Simulation summary

180° (010) wall between ferroelectric domains of Pca21 orthorhombic ZrO2, with the tetragonal pattern reversed and the polar layers in register, which is locally Pbca, strained across the polar axis by 0% along a and +3% along b by LDA on r²SCAN+rVV10 geometries (remark: not checked against measurements) → wall energy -3.4 mJ/m², barrier for the whole wall to move one step (with oxygen crossing the cation plane) 221.4 mJ/m²
180° (010) wall between ferroelectric domains of Pca21 orthorhombic HfO2, with the tetragonal pattern reversed and the polar layers shifted by half a cell, strained across the polar axis by +1.5% along a and 0% along b by LDA on r²SCAN+rVV10 geometries (remark: not checked against measurements) → wall energy 441.2 mJ/m², barrier for the whole wall to move one step (with oxygen staying in its cation tetrahedron) 297.3 mJ/m²
the 180° domain wall on (21-30) in wurtzite GaP, an IDB* with a kink every 2½ cells, whose step moves those kinks, at +3% biaxial strain across the polar axis by LDA on r²SCAN+rVV10 geometries (remark: not checked against measurements) → wall energy 232.1 mJ/m², barrier for the whole wall to move one step 167.6 mJ/m²
the 180° domain wall on (110) in polar orthorhombic (Pca21) Hf0.5Zr0.5O2, with the tetragonal pattern kept and the polar layers in register, cations ordered in planes that alternate along a by r²SCAN+rVV10 (remark: not checked against measurements) → wall energy 342.6 mJ/m², barrier for the whole wall to move one step (with oxygen staying in its cation tetrahedron) 61.4 mJ/m², field that removes the barrier for the whole wall to move at 0 K (with oxygen staying in its cation tetrahedron) 3.6 MV/cm, change in polarization across the wall (with oxygen staying in its cation tetrahedron) 108.0 μC/cm², expansion across the wall 1 pm
(10-10)-oriented 180° domain wall in GaN with the wurtzite structure, IDB* zigzag inversion domain boundary, +1% biaxial strain perpendicular to the c axis by r2SCAN (remark: not checked against measurements) → wall energy 304.2 mJ/m², barrier for the whole wall to move one step 510.2 mJ/m², change in polarization across the wall 259.6 μC/cm²
(10-10)-oriented 180° domain wall in ZnO with the wurtzite structure, IDB* zigzag inversion domain boundary, -2% biaxial strain perpendicular to the c axis by r²SCAN+rVV10 (remark: not checked against measurements) → wall energy 211.5 mJ/m², barrier for the whole wall to move one step 315.5 mJ/m², field that removes the barrier for the whole wall to move at 0 K 22 MV/cm, change in polarization across the wall 188.6 μC/cm²
head-to-tail 90° domain wall on (101) in tetragonal PbTiO3 by r²SCAN+rVV10 (remark: not checked against measurements) → wall energy 69.5 mJ/m², barrier for the whole wall to move one step 8.0 mJ/m², change in polarization across the wall 142.2 μC/cm², expansion across the wall 1 pm, largest Bloch-like polar displacement in the wall 0.000 Å
(10-10)-oriented 180° domain wall in Al0.667Zn0.167Ti0.167N with the wurtzite structure, zigzag IDB*, single disorder realization, 216 sites by LDA on r²SCAN+rVV10 geometries (remark: not checked against measurements) → wall energy 202 mJ/m², mean barrier for the wall to move one step, held flat 359 mJ/m²
(31-40)-oriented 180° domain wall in AlN with the wurtzite structure, IDB*, kink density 1 per 3.5 cells, wall displacement via kink migration, εxx = εyy = -4% with z along the polar axis by r²SCAN+rVV10 (remark: not checked against measurements) → wall energy 340.1 mJ/m², barrier for the whole wall to move one step 224.8 mJ/m², field that removes the barrier for the whole wall to move at 0 K 38 MV/cm, change in polarization across the wall 310.0 μC/cm²
the 180° domain wall on (11-20) in wurtzite Al0.833Y0.167N, the armchair inversion boundary, one random arrangement of 240 sites by r²SCAN+rVV10 (remark: not checked against measurements) → wall energy 247 mJ/m², mean barrier for the wall to move one step, held flat 243 mJ/m²
the 180° domain wall on (10-10) in wurtzite InN, the zigzag inversion boundary IDB*, at -2% biaxial strain across the polar axis by r2SCAN (remark: not checked against measurements; one structure has almost no gap) → wall energy 231.5 mJ/m², barrier for the whole wall to move one step 449.3 mJ/m²